Simulation summary

When Mg<sub>Zn</sub> in ZnInGaO<sub>4</sub> (IGZO) (space group R3m) (modeled as ordered, uncharged defect) is calculated with hybrid DFT (HSE06), the magnesium–oxygen distance for the 3 closest oxygen neighbors is 1.99 Å, the Mg–O stretching force constant for the 3 nearest O neighbors is 5.4 eV/Å², the distance between Mg and its 4th closest O neighbour is 2.00 Å, the k<sub>stretch</sub>(Mg–O) for the 4th nearest O is 4.4 eV/Å², the distance between Mg and its 5th closest O neighbour is 2.39 Å and the k<sub>stretch</sub>(Mg–O) for the 5th nearest O is -1.3 eV/Å².